{"compound": "monoclinic Tl₂K₂P₂S₆", "space_group": "C2/m, no. 12", "method": "r2SCAN+rVV10", "electron m* (∥ c) [m_e]": 0.49, "effective electron mass in the b direction [m_e]": 0.66, "m_e* (⊥ bc) [m_e]": 1.6}
{"compound": "C11H11ClFeSi", "space_group": "Cc", "method": "r2SCAN+rVV10", "effective electron mass at 14° to the [101] direction [m_e]": 3.9, "effective electron mass at 16° to the [101̄] direction [m_e]": 12, "effective electron mass in the b direction [m_e]": 47}
{"compound": "RbCuGa2Cl8", "space_group": "P-3", "method": "r2SCAN+rVV10", "conduction-band effective mass parallel to the ab plane [m_e]": 0.49, "electron m* (∥ c) [m_e]": 0.52}
{"compound": "triclinic SrFeC₂O₆", "space_group": "P1̄, no. 2", "method": "r2SCAN+U", "effective mass m_n* for electrons 2° away from the a axis [m_e]": 2.1, "effective electron mass at 27° to the [011̄] direction [m_e]": 5.1, "m_e* at 17° from the ab-plane normal [m_e]": 6.7}
{"compound": "monoclinic C₁₇H₁₆O", "space_group": "P2₁, no. 4", "method": "r2SCAN+rVV10", "effective electron mass in the b direction [m_e]": 2.2, "effective mass m_n* for electrons 2° away from the a axis [m_e]": 2.5, "m_e* at 2° from the ab-plane normal [m_e]": 16}
{"compound": "tetragonal CuCeOS", "space_group": "P4/nmm, no. 129", "method": "r2SCAN", "conduction-band effective mass parallel to the ab plane [m_e]": 0.86, "electron m* (∥ c) [m_e]": 28}
{"compound": "rhombohedral BiScO₃ (bismuth scandate)", "space_group": "R3̄, no. 148", "method": "r2SCAN", "conduction-band effective mass parallel to the ab plane [m_e]": 2.3, "electron m* (∥ c) [m_e]": 0.39}
{"compound": "orthorhombic CaSr₂P₄", "space_group": "Fdd2, no. 43", "method": "r2SCAN+rVV10", "electron m* (∥ c) [m_e]": 0.37, "effective electron mass in the b direction [m_e]": 0.43, "electron effective mass m_e* along the a direction [m_e]": 3.3}
{"compound": "monoclinic VK₃O₂S₂", "space_group": "P2₁/c, no. 14", "method": "r2SCAN", "effective electron mass in the b direction [m_e]": 1.9, "m_e* at 5° from the ab-plane normal [m_e]": 4.1, "effective mass m_n* for electrons 5° away from the a axis [m_e]": 8.5}
{"compound": "inverse trirutile Mn₂TeO₆", "space_group": "P4₂/mnm, no. 136", "method": "r2SCAN+U", "conduction-band effective mass parallel to the ab plane [m_e]": 7.2, "electron m* (∥ c) [m_e]": 17}
{"compound": "trigonal MgPb₂Ba₃O₆", "space_group": "P3̄m1, no. 164", "method": "r2SCAN", "conduction-band effective mass parallel to the ab plane [m_e]": 0.43, "electron m* (∥ c) [m_e]": 0.71}
{"compound": "trigonal Mn₂PbTl₃Cl₉", "space_group": "P3̄m1, no. 164", "method": "r2SCAN+U+rVV10", "conduction-band effective mass parallel to the ab plane [m_e]": 0.87, "electron m* (∥ c) [m_e]": 0.86}
{"compound": "tetragonal K₇O₂I₂Br", "space_group": "I4/mmm, no. 139", "method": "r2SCAN+rVV10", "conduction-band effective mass parallel to the ab plane [m_e]": 0.38, "electron m* (∥ c) [m_e]": 0.42}
{"compound": "tetragonal MnCu₂F₈", "space_group": "I4̄2m, no. 121", "method": "r2SCAN+U", "conduction-band effective mass parallel to the ab plane [m_e]": 7.0}
{"compound": "KLi2AgBr4", "space_group": "I-42m", "method": "r2SCAN+rVV10", "conduction-band effective mass parallel to the ab plane [m_e]": 0.44, "electron m* (∥ c) [m_e]": 0.39}
{"compound": "tetragonal VTiSr₃O₇", "space_group": "I4mm, no. 107", "method": "r2SCAN+U", "conduction-band effective mass parallel to the ab plane [m_e]": 1.6, "electron m* (∥ c) [m_e]": 2.6}
{"compound": "orthorhombic AlCu₂LaS₄", "space_group": "I222, no. 23", "method": "r2SCAN", "electron effective mass m_e* along the a direction [m_e]": 0.64, "effective electron mass in the b direction [m_e]": 0.94, "electron m* (∥ c) [m_e]": 2.0}
{"compound": "trigonal RuNiRbBr₆", "space_group": "P312, no. 149", "method": "r2SCAN+U+rVV10", "conduction-band effective mass parallel to the ab plane [m_e]": 17}
{"compound": "monoclinic SnGaF₅", "space_group": "C2/c, no. 15", "method": "r2SCAN", "electron m* (∥ c) [m_e]": 0.54, "m_e* (⊥ bc) [m_e]": 1.7, "effective electron mass in the b direction [m_e]": 1.9}
{"compound": "K2Cu2ThTe4", "space_group": "C2/m", "method": "r2SCAN+rVV10", "effective electron mass in the b direction [m_e]": 0.40, "electron effective mass at 2° from the c axis [m_e]": 0.42, "m_n* at 2° to the bc-plane normal [m_e]": 4.0}
{"compound": "monoclinic VTlF₄", "space_group": "P2₁/m, no. 11", "method": "r2SCAN+U", "effective mass m_n* for electrons 2° away from the a axis [m_e]": 21}
{"compound": "orthorhombic UMg₂TeO₈", "space_group": "Cmmm, no. 65", "method": "r2SCAN", "effective electron mass in the b direction [m_e]": 12, "electron effective mass m_e* along the a direction [m_e]": 27}
{"compound": "trigonal K₃V₅O₁₄ (potassium pentavanadate)", "space_group": "P31m, no. 157", "method": "r2SCAN", "conduction-band effective mass parallel to the ab plane [m_e]": 1.4}
{"compound": "triclinic Ti₂PdS₆", "space_group": "P1̄, no. 2", "method": "r2SCAN+rVV10", "effective mass m_n* for electrons 7° away from the a axis [m_e]": 0.24, "electron effective mass at 15° from the c axis [m_e]": 1.1, "electron effective mass m* along a direction tilted 15° from the reciprocal axis b* [m_e]": 2.7}
{"compound": "rhombohedral TiCr₂MnO₆", "space_group": "R3, no. 146", "method": "r2SCAN+U", "conduction-band effective mass parallel to the ab plane [m_e]": 6.8, "electron m* (∥ c) [m_e]": 4.2}
{"compound": "monoclinic ZrInF₅", "space_group": "P2₁/c, no. 14", "method": "r2SCAN", "effective electron mass in the b direction [m_e]": 1.5, "electron effective mass at 5° from the c axis [m_e]": 2.5, "m_n* at 5° to the bc-plane normal [m_e]": 14}
{"compound": "triclinic Pu₂Fr₃Cl₈", "space_group": "P1̄, no. 2", "method": "r2SCAN+rVV10", "electron effective mass m_e* along the a direction [m_e]": 4.6}
{"compound": "monoclinic AcPm₂Rb₃Te₆", "space_group": "C2/m, no. 12", "method": "r2SCAN+rVV10", "effective electron mass in the b direction [m_e]": 0.44, "effective mass m_n* for electrons 5° away from the a axis [m_e]": 0.46, "m_e* at 5° from the ab-plane normal [m_e]": 0.71}
{"compound": "monoclinic Ba₃SeS₂", "space_group": "C2/c, no. 15", "method": "r2SCAN+rVV10", "effective electron mass at 4° to the [101] direction [m_e]": 0.43, "effective electron mass in the b direction [m_e]": 0.44, "effective electron mass at 4° to the [101̄] direction [m_e]": 0.45}
{"compound": "rhombohedral ScLa₃S₆", "space_group": "R3̄, no. 148", "method": "r2SCAN+rVV10", "conduction-band effective mass parallel to the ab plane [m_e]": 2.6, "electron m* (∥ c) [m_e]": 4.4}
{"compound": "orthorhombic Ba₅As₂OSe", "space_group": "Cmc2₁, no. 36", "method": "r2SCAN+rVV10", "electron effective mass m_e* along the a direction [m_e]": 0.24, "electron m* (∥ c) [m_e]": 0.27, "effective electron mass in the b direction [m_e]": 1.6}
{"compound": "CdInGaTe2Se2", "space_group": "C2", "method": "r2SCAN+rVV10", "m_e* at 18° from the ab-plane normal [m_e]": 0.14, "effective mass m_n* for electrons 18° away from the a axis [m_e]": 0.15, "effective electron mass in the b direction [m_e]": 0.25}